DFT results

Crystal, Case, Functional, Remark, Result
breaking of the Ge-O bond by aqueous F⁻ in germanium silicate modeled as the cluster GeF3-OSi(OH)3, "associative attack at 1 molar etchant, with 3 more water molecules included explicitly", PBE0-D3(BJ)/SMD//B3LYP-D4, this method missed its lab check, "ΔG(TS4) vs. separated reactants (Ge–O cleavage, 25 °C) -46.6 kJ mol⁻¹; relative Gibbs energy of the post-reaction complex (25 °C, separated reactants as zero) -74.6 kJ mol⁻¹"
H3PO4-induced splitting of SiF3-OSiH3 (SiO2 model cluster) at its Si–O bond under aqueous conditions, "associative attack at 1 molar etchant, with 4 more water molecules included explicitly", ωB97M-V/SMD//B3LYP-D4, this method missed its lab check, "G(TS4) − G(separated reactants) for H transfer at 25 °C 26.2 kJ mol⁻¹; ΔG_IM4 relative to the sum of the isolated reactants (adduct, T = 25 °C) 18.3 kJ mol⁻¹; ΔG(TS5, Si-O breaking) at 25 °C relative to separated reactants 38.5 kJ mol⁻¹; relative Gibbs energy of the post-reaction complex (25 °C, separated reactants as zero) 29.4 kJ mol⁻¹"
H3PO4-mediated Si–N bond cleavage in the Si(NH2)2(OH)-NHSiH3 cluster model of SiN_x in water, "no further explicit waters, etchant at 1 mol/L, associative path", LC-ωPBE-D3(BJ)/SMD//B3LYP-D4, this method missed its lab check, "ΔG(TS4) vs. separated reactants (Si–N cleavage, 25 °C) -37.1 kJ mol⁻¹; relative Gibbs energy of the post-reaction complex (25 °C, separated reactants as zero) -77.0 kJ mol⁻¹"
HF-mediated Si–N bond breaking with H3O⁺ participation in the SiF3-NHSi(NH2)3 cluster model of SiN_x in aqueous media, "3 extra explicit H2O, [preassociated etchant] = 1 M, associative mechanism", r²SCAN-D4/SMD//B3LYP-D4, "this method missed its lab check; in ωB97M-V/SMD it lies below a neighboring minimum, so is no barrier from that side", G(TS4) − G(separated reactants) for H transfer at 25 °C -93.2 kJ mol⁻¹
the aqueous oxidation of the In-P bond of In(OH)2(H2O)-PH2 (a cluster model of InP) by H2O2, "3 further explicit waters, etchant at 1 mol/L, multistep oxidation", ωB97M-V/C-PCM//B3LYP-D4, this method missed its lab check; includes the metal's uptake of water; the metal may hold too few waters, "ΔG‡ of TS4 measured from the separated reactants at 25 °C (step with 2 H transfers) -307.4 kJ mol⁻¹; ΔG(TS5, In-P breaking) at 25 °C relative to separated reactants -309.7 kJ mol⁻¹"
aqueous-phase silicon–oxygen bond scission by H3PO4 with H3O⁺ participation in silicon oxynitride modeled as the Si(NH2)2(OH)-OSiH3 cluster, "3 extra explicit H2O, [preassociated etchant] = 1 M, associative mechanism", ωB97M-V/SMD//B3LYP-D4, "this method missed its lab check; in ωB97M-V/SMD it lies below a neighboring minimum, so is no barrier from that side", "G(TS4) − G(separated reactants) for H transfer at 25 °C -24.1 kJ mol⁻¹; ΔG(TS6) vs. separated reactants, H transfer, T = 25 °C -76.2 kJ mol⁻¹; ΔG(TS7) vs. separated reactants, H transfer, T = 25 °C -59.9 kJ mol⁻¹"
H3PO4-aided aqueous reaction of water with the SiBN model cluster SiF3-NHBH2 that breaks the Si–N bond, "associative attack at 1 molar etchant, with 3 more water molecules included explicitly", PBE0-D3(BJ)/SMD//B3LYP-D4, this method missed its lab check, "ΔG(TS4) vs. separated reactants (Si–N cleavage, 25 °C) 29.1 kJ mol⁻¹; relative Gibbs energy of the post-reaction complex (25 °C, separated reactants as zero) -26.2 kJ mol⁻¹"
Si–N bond cleavage in Si(NH2)2F-NHSiH3 (a silicon nitride cluster model) by HF2⁻ with NH4⁺ in aqueous solution, "3 extra explicit H2O, [preassociated etchant] = 1 M, associative mechanism", r²SCAN-D4/SMD//B3LYP-D4, this method missed its lab check, "G(TS4) − G(separated reactants) for H transfer at 25 °C -61.6 kJ mol⁻¹; ΔG_IM4 relative to the sum of the isolated reactants (adduct, T = 25 °C) -75.8 kJ mol⁻¹; Gibbs energy change from the isolated reactants to the fifth transition state (H transfer) at 25 °C -42.9 kJ mol⁻¹; Gibbs free energy of the fifth intermediate (adduct) relative to the separated reactants at 25 °C -64.6 kJ mol⁻¹; ΔG‡ of the Si-N bond-breaking transition state TS6 with respect to the separated reactants at 25 °C -38.7 kJ mol⁻¹"